Calculated properties

[DFT (r2SCAN)] zeta-Fe2N-type V₂C, dilute Au impurity: dilute heat of solution of Au = 2.97 eV, ΔH_sol(Au) at saturation = 3.08 eV, V(cell with one Au solute) − V(pristine cell) = 4.1 Å^3
[DFT (r2SCAN)] PtSi2 (Pnnm), dilute Au solute: dilute heat of solution of Au = 0.28 eV, ΔH_sol(Au) at saturation = 0.30 eV, V(cell with one Au solute) − V(pristine cell) = 3.5 Å^3
[DFT (r2SCAN)] Zr₃Si₂ (P4/mbm), dilute Au impurity: dilute heat of solution of Au = -0.40 eV, ΔH_sol(Au) at saturation = 0.48 eV, V(cell with one Au solute) − V(pristine cell) = 6.6 Å^3
[DFT (r2SCAN)] PtGe64 (R-3m), dilute Au solute: dilute heat of solution of Au = 0.31 eV, ΔH_sol(Au) at saturation = 0.31 eV, V(cell with one Au solute) − V(pristine cell) = 10.5 Å^3
[DFT (r2SCAN)] Ir₃Si₂ (P3̄m1), dilute Au impurity: dilute heat of solution of Au = 1.18 eV, ΔH_sol(Au) at saturation = 1.18 eV, V(cell with one Au solute) − V(pristine cell) = 4.4 Å^3
[DFT (r2SCAN)] Hf₃TiN (C2/m), dilute Au impurity: dilute heat of solution of Au = 0.27 eV, ΔH_sol(Au) at saturation = 1.67 eV, V(cell with one Au solute) − V(pristine cell) = -4.8 Å^3
[DFT (r2SCAN)] Co₂₈Al (I4̄3m), dilute Au impurity: dilute heat of solution of Au = 0.30 eV, ΔH_sol(Au) at saturation = 0.30 eV, V(cell with one Au solute) − V(pristine cell) = 3.8 Å^3
[DFT (r2SCAN)] HfTa₂N (P4/nmm), dilute Au impurity: dilute heat of solution of Au = 0.26 eV, ΔH_sol(Au) at saturation = 0.86 eV, V(cell with one Au solute) − V(pristine cell) = -2.2 Å^3